Calculated properties

DFT-PBE predicts that tetragonal O4TiV (space group I-4m2, No. 119) (started as F222) has a formation energy per atom of -2.7 eV/atom. DFT-PBEsol predicts that LiTiAg2 (space group Fm-3m) has a lowest zone-centre optic mode frequency (negative when imaginary) of 95.56 1/cm. PET-MAD-S 1.6 (machine-learned potential) gives rhombohedral AsF6Na (space group R-3, No. 148) a V/N of 12 A^3/atom. DFT-PBEsol gives orthorhombic ordered Sn0.5Si0.25Ge0.25O2 (space group Cmmm, No. 65) (at 8 GPa) a reciprocal of the direction-averaged inverse hole effective mass of 1.325 m₀. SevenNet-0 (machine-learned potential) gives monoclinic Co5F5NaO3 (space group Cm, No. 8) (-3% uniaxial strain along [010]) (remark: not the ground state) an E_strained − E_unstrained of 2.149 meV atom⁻¹ and a uniaxial stress (+ tensile, − compressive) of -1.829 GPa. revTPSS predicts that Hf2ZrTaO8 (space group Pmm2) (remark: doubtful) has a mean density of states in a window of roughly ±0.4 eV centred on EF of 0.286 states/eV per atom. TPSS predicts that monoclinic ordered W0.25Mo0.75 (space group C2/m, No. 12) (Immm order) has a mean density of states in a window of roughly ±0.4 eV centred on EF of 0.596 states/eV per atom. DFT-PBEsol predicts that hexagonal Co2Li (space group P6_3/mmc, No. 194) (spins ferromagnetic) has an a-axis length of 4.664 Å, a unit-cell parameter c of 7.536 Å, a density ρ of 5.838 g/cc and an average nearest-neighbor distance ⟨dNN⟩ of 2.429 Å.